{"compound": "Ni3Au", "space_group": "I4/mmm, #139", "system": "lattice parameters set to Ni3Cu values", "method": "hybrid DFT (HSE06)", "remark": "doubtful: the run may have ended in a false, metastable or unconverged electronic or spin state", "total magnetic moment per atom [μB per atom]": 0.59, "experiment": "unstrained Ni0.75Au0.25 (alloy, Fm-3m): saturation moment per atom 0.32 μB (quenched solid solution, from saturation magnetisation extrapolated to 0 K)"}
{"compound": "Mn2AlB2 MAB phase", "space_group": "Cmmm, #65", "system": "+2.4% biaxial strain in (001), no Poisson relaxation", "method": "hybrid DFT (HSE06)", "remark": "doubtful: the cell isn't fully relaxed", "total magnetic moment per atom [μB per atom]": 0.20}
{"compound": "V4S2Te3Se3", "space_group": "Pm, #6", "method": "r2SCAN+rVV10", "total magnetic moment per atom [μB per atom]": 0.33}
{"compound": "FePt5", "space_group": "Cmmm, #65", "system": "AFM, alternating (001) planes", "method": "N12", "total magnetic moment per atom [μB per atom]": 0.00}
{"compound": "Ti3V3C4", "space_group": "P3m1, #156", "method": "DFT (PBEsol)", "total magnetic moment per atom [μB per atom]": 0.08}
{"compound": "Mn3GeSn2", "space_group": "P6/mmm", "system": "spins alternating (0001) planes", "method": "DFT (r2SCAN)", "total magnetic moment per atom [μB per atom]": 0.00}
{"compound": "Ti4CoS8", "space_group": "C2/m, #12", "method": "DFT-LDA", "total magnetic moment per atom [μB per atom]": 0.05}
{"compound": "NiBiF5", "space_group": "C2/c", "system": "spins 90° spiral", "method": "DFT (PBEsol)", "total magnetic moment per atom [μB per atom]": 0.00}